compound  symmetry  case  functional  remark  result
rhombohedral Al3 Hf2 Ir1  R-3m  neutral Hf_Ir center, pure-element reservoirs, 24-atom supercell  OFR2  -  formation energy 2.96 eV
triclinic ordered RbTe0.5Se0.5S2  P1  -  r2SCAN  -  Hill-averaged shear modulus GH 6.81 GPa; Young's modulus E in the Hill approximation 18.02 GPa; maximum zone-centre vibrational frequency of the computational cell 475.6 cm-1; enthalpy of mixing ΔH_mix from the P1 end members RbSeS2 and RbTeS2 -16.08 meV/atom; Poisson's ratio νH in the Hill approximation 0.324; speed of sound (longitudinal, polycrystalline) 2.811 km/s
ordered MgZr0.5Ti0.5  -  slab cut parallel to the (110) plane, thickness ≈ 8 Å, Ag substituted for the outermost Mg  PBEsol  -  electron spin polarization in an energy window around EF -2.43 %; largest atomic spin magnetic moment 0.571 Bohr magnetons
monoclinic ordered Ga0.5Al1.5BP3  C2  Se_P center (next to 2 Al and 2 B), substitution level 1/18  r2SCAN  doubtful  ΔE_sub 0.67 eV
cubic As1 Rh1 S1  P213  (001) surface, 14.4-Å-thick slab  r2SCAN+D3(BJ)  -  E_vac − E_VBM 5.18 eV
tetragonal Ag1 Cd2 Ga1 O4  I-42m  (100) surface, 5.1-Å-thick slab  HSE06  -  calculated Eg (direct) 2.113 eV
tetragonal Al4 La1 Y5  P4/mmm  -  HSE06  -  DOS within ~0.4 eV of EF 0.540 states/eV per atom
orthorhombic Ge13 Sn1  Imm2  neutral Sn_Ge center (site 6 of 7), germanium-rich, 28 atoms/cell  HSE06  doubtful: it includes the strain energy of another functional's geometry  formation energy -0.01 eV